Simulation summary

According to one-shot HSE06 on r2SCAN+rVV10 orbitals and geometries, a free-standing (100) slab of monoclinic (P21/c) HfO$_{2}$ with 6 cation layers (HCl uptake: 2 per 27 Å² per face) (remark: this method missed its lab check; sensitive to the arrangement of H; the k-mesh can miss a band edge) has an ionization energy (IE) from the bulk VBM to the mean vacuum level of the two faces of 9.36 eV.
At the one-shot HSE06 on r2SCAN+rVV10 orbitals and geometries level, a free-standing (100) film of 6 cation layers cut from non-polar orthorhombic (Pbcn) ZrO2 (indexed on a 5.0 × 5.6 × 5.2 Å cell, at +3% biaxial strain, bare) (remark: this method missed its lab check; the Pbcn crystal isn't quite a minimum; the k-mesh can miss a band edge) shows an ionization energy (IE) from the bulk VBM to the mean vacuum level of the two faces of 8.63 eV.